First-principles data

Calculations on La2MnGaO6 (R-3) with DFT (r2SCAN) yield a magnetization M of 0.40 μ_B/atom.

With DFT (r2SCAN), we obtain for K2Hg2SO3Cl4 (P2_1/m) a calculated widest band gap in the vicinity of the Fermi level of 2.697 eV and a calculated electronic gap between occupied and empty levels of 2.697 eV.

With DFT (r2SCAN), we obtain for Ga replacing Zn (GaZn) in Ir3Zn (I4/mmm) (1 of 8 replaced) an electronic DOS in a window of about ±0.4 eV centered on the Fermi energy of 0.550 states/eV per atom.

With r2SCAN+D3(BJ), we obtain for the (100) surface of Hg2ZnO3 (Cmc21) (15.8 Å film) a surface formation energy of 0.72 J m⁻².

Calculations on Al replacing Zn (AlZn) (site 1 of 2) in black ZnP2 (1 of 8 replaced) with DFT (PBEsol) yield a substitutional energy of 0.29 eV.

With DFT (r2SCAN), we obtain for the neutral Si self-interstitial (Si_i) in Sr3Pd3Si (P-1) (28-atom host supercell) an electronic DOS in a window of about ±0.4 eV centered on the Fermi energy of 0.458 states/eV per atom.

Calculations on a neutral O-site vacancy (VO) (2-fold site) in BaTl2Cr2O8 (R-3m) (26-atom host supercell) with MGGAC yield a total spin magnetic moment of the cell of 2.004 Bohr magnetons and a maximum site-projected spin moment of 1.821 Bohr magnetons.

Calculations on Cu4Hg2SnPbSe8 (Imm2) with v2-sregTM yield an electronic DOS in a window of about ±0.4 eV centered on the Fermi energy of 0.404 states/eV per atom.